Crystal; Symmetry; System; Theory; Remark; Heat of solution at saturation [eV]; Change of volume [Å³ per solute atom]
orthorhombic Sn2Zr; Fddd; isolated Pd solute atom; r2SCAN; it replaces Sn; 1.77; -3.9
hexagonal CoRu7; P-6m2; isolated Cu solute atom; r2SCAN; it replaces Co; 0.49; 1.2
tetragonal CePd2Si2; I4/mmm; isolated P solute atom; r2SCAN; it replaces Si; 0.36; -1.5
cubic Cu9In4; P-43m; isolated Sr solute atom; r2SCAN; it replaces In; 2.68; 18.3
hexagonal Mo15S19; P63/m; isolated Si solute atom; r2SCAN; it replaces S; 2.17; 1.4
Heusler Co2MnSi; Fm-3m; dilute Ga solute; r2SCAN; it replaces Si; -0.05; 1.8
hexagonal Pt2Sn3; P63/mmc; isolated Hf solute atom; r2SCAN; it replaces Sn; 0.74; -0.7
Zr2TaRu5Si2; P4/mbm; dilute B solute on Si's site; r2SCAN; -; 0.06; -7.7